Formula & Space group & Theory & Magnetization M [μB/atom] \\
\hline
O$_{16}$SiTi$_{7}$ & R$\bar{3}$ & r2SCANh & 0.00 \\
Nb2Ge & I4/mcm & r²SCAN & 0.00 \\
Cu$_{7}$Ni$_{2}$Te$_{12}$ & Pm & r2SCAN+rVV10 & 0.00 \\
Bi2Ge4Se5S2 & Cm & r2SCAN+D4 & 0.00 \\